1. ordered Ba0.5Sr0.5TiO3 (Pm), under uniaxial strain of +2.25% in the [010] direction: DFT (PBEsol) volume 12.4 Å³/atom
2. AgInSn (P3m1): SevenNet-l3i5 (machine-learned potential) (remark: doubtful: it relaxed to a cell whose proportions differ from the given one's by over 8%) volume 24.4 Å³/atom